Calculated properties

Q: What does GGA-PBE give for Co2NI (P-4m2)?
A: The lowest optical phonon at the zone centre (negative if imaginary) is 53.43 cm⁻¹.

Task: estimate the PET-OMAD-S (machine-learned potential) result for SnGe2C2 (R3m).
Answer: lowest optical phonon at the zone centre (negative if imaginary) -37.48 cm⁻¹

Q: What does MACE-MPA-0 (machine-learned potential) give for ordered HgS0.6Se0.4 (R3m)?
A: The lowest optical phonon at the zone centre (negative if imaginary) is 16.47 cm⁻¹.

Q: What does GFN1-xTB (tight binding) give for MoW2S6 (P3m1) (biaxially strained by -1.5% in the (0001) plane) (remark: doubtful: it relaxed to a cell whose proportions differ from the given one's by over 8%)?
A: The lowest optical phonon at the zone centre (negative if imaginary) is 21.00 cm⁻¹.